Calculated properties

crystal; space group; system; theory; remark; result
an O vacancy with added H near the interface of amorphous HfO2 on amorphous InGaZn4O7; -; 1.8 Å into the amorphous InGaZn4O7 from interface 1; HSE06 hybrid DFT; "one site in one model; a lower structure may be missing; the passivant doesn't stay bonded at the defect; not checked against measurements"; "binding energy (positive if bound) relative to a free H atom (Fermi level at the VBM of amorphous InGaZn4O7) 5.18 eV; binding energy (positive if bound) relative to a free H atom (Fermi level at mid-gap of amorphous InGaZn4O7) 3.95 eV; binding energy (positive if bound) relative to a free H atom (Fermi level at the CBM of amorphous InGaZn4O7) 2.71 eV"
cubic TiN; Fm-3m; solute Zn atoms, chemical potentials bounded by the elemental phases or spontaneous vacancy formation, competing compounds not considered; PBEsol on r²SCAN geometries; the same calculation in r2SCAN missed its lab check; "equilibrium activation energy of diffusion by N vacancies, from its most stable site (Ti-rich) 3.87 eV; equilibrium activation energy of diffusion by N vacancies, from its most stable site (N-rich) 11.49 eV"
GdAlO₃ perovskite; -; Pnma, relaxed to zero stress, pseudocubic a ≤ b ≤ c, monodomain, T = 0 K, strain held fixed; r²SCAN+rVV10 with PBEsol's Born charges and ε∞; -; "static permittivity along a 16.8; static permittivity along b 17.9; static permittivity along c 17.9"
bare Co(0001); -; "O atom (in C5MoO5; bonded to C, and to Co of the surface; one of 2 alike) of reacted Mo(CO)6 (split into C5MoO5 (on Co) and CO (on Co)), coverage 1.19 per nm²"; RPBE ΔSCF on r²SCAN+rVV10 geometries; "not checked against measurements; other products may be lower"; core-level O 1s binding-energy shift (relative to O bonded to C in gaseous hexacarbonylmolybdenum, after adding the adsorbate-free surface's work function) -3.78 eV
one Pd atom on a substrate-free 1T-TiS₂ single layer with an isolated S vacancy in the upper atomic plane of S; -; -; RPBE on r²SCAN+rVV10 geometries; "not checked against measurements; assumes that the spin changes freely"; "barrier to pass through the sheet from where it lands (from above) 1.22 eV; barrier to pass through the sheet from where it lands (from below) 1.31 eV"
clean RuAl(110); -; "surface Ru atom (bonded to 6 Al and 4 Ru, and to F of the adsorbate; level with the adsorbate-free surface's top heavy atom; one of 3 alike) beside reacted SF4 (split into FS (on Ru), F (on Al) and 2 × F (on Al and Ru)), surface concentration Γ = 1.00 nm⁻²"; PBEsol ΔSCF on r²SCAN+rVV10 geometries; "its lab check passed, but had no case like this; other products may be lower"; core-level Ru 3d5/2 binding-energy shift (relative to the substrate's own line) -0.17 eV
gas-phase ion-pair formation e⁻ + InMe(NMe2) → In(NMe2)⁺ + CH3⁻ + e⁻; -; -; r²SCAN-D4//ωB97X-D3(BJ); not checked against measurements; thermochemical threshold energy at 0 K 7.65 eV
gas-phase reaction AlMe2(NMe2) → AlHMe2 + MeN=CH2; -; -; transition-state theory on r²SCAN-D4//PBE0-D3(BJ); "not checked against measurements; the saddle lies below the separated products"; "log10 of the high-pressure rate constant in s⁻¹ (200 °C) -3.3; log10 of the high-pressure rate constant in s⁻¹ (300 °C) -0.3; log10 of the high-pressure rate constant in s⁻¹ (400 °C) 1.8"
F on O's site in a stack of amorphous HfO2 and amorphous SiO2 between TiN(001) electrodes with 1.7 more O per nm²; -; 11.0 Å from the electrode's outer plane at interface 1 (with the amorphous HfO2) and 1.2 Å from the boundary between the oxides, in the amorphous HfO2, at a site bonded to 3 Hf, 8.6×10¹³ per cm²; HSE06 hybrid DFT; one site in one model; "charge state at the electrode's Fermi level 1 e; number of Bader electrons that the electrode gains from the defect 0.45; length of the F atom's shortest bond, to Hf 2.05 Å; Bader charge of the F atom -0.81 e"
one Cs atom on free-standing graphene with a N-substituted C monovacancy (3 N atoms replacing the rim atoms); -; as adsorbed; r²SCAN+rVV10; this method missed its lab check; distance from the sheet's mid-plane 2.51 Å
the reaction Mo(C6H6)2(g) + 12 HCOOH(g) → Mo(s) + 24 CO(g) + 18 H2(g); -; -; CCSD(T) with measured sublimation enthalpies; -; reaction enthalpy at 298 K 15.56 eV
amorphous Ga-Zn-O with Ga:Zn = 1:2; -; "Ga atom (with a share of the trapped electrons; neighbours O at 1.88, 1.89 and 1.90 Å; nearest metal Ga at 2.56 Å; 1.6 Å from the defect) at an O vacancy (charge 0; the missing O was bonded to 2 Ga and 1 Zn; nearest metals Ga at 1.6 Å, Ga at 1.6 Å, Zn at 2.9 Å, Zn at 3.4 Å and Zn at 3.4 Å)"; r2SCAN meta-GGA; "such values missed their lab check; a learned potential made the glass; includes a lasting rearrangement of the glass"; "quadrupole coupling C_Q of ⁷¹Ga -12.9 MHz; field-gradient asymmetry η 0.78"